DFT results

With PBEsol, we obtain for CaCu4Al (space group Cmmm) an E_f of -0.20 eV atom⁻¹. Calculations on Na2SO4·H2O (space group P2_1) with r²SCAN yield a D_calc of 2.01 g/cc, a formation energy ΔEcp relative to the most competing phases of 32 meV per atom and a cohesive energy Ec of 4.06 eV atom⁻¹. With r2SCAN+rVV10, we obtain for KCuZrTe3 (space group Cmcm) an E_f of -0.95 eV atom⁻¹. With r2SCAN+rVV10, we obtain for K2AgNbS4 (space group Fddd) an E_f of -1.16 eV atom⁻¹.